DFT results

Pd at the Σ9 (114)[1-10] symmetric tilt grain boundary in bcc Mo, one solute atom per 0.84 nm² by r²SCAN (remark: only its sign was checked against measurements) => solute-induced change in the work of separation per solute atom in the Rice-Wang model, lowest-energy site on either fracture surface (negative = embrittling) -0.88 eV, work of separation with solute minus that without, per area (solute at the most stable site of either fracture surface) -0.17 J/m2